First-principles data

Within GGA-PBEsol, CuPt-ordered Ga0.5Al0.5As (+3.6% uniaxial strain along [0001]) is found to have a lowest Γ-point phonon frequency excluding acoustic modes (imaginary reported as negative) of 67.10 cm^-1.
Within GGA-PBE, AgAlS2 (I-42d, no. 122) (on the lattice of AgAlSe2) is found to have an avg. NN distance rNN of 2.461 Å and an average of the 4 shortest interatomic distances from the S site of 2.559 Å.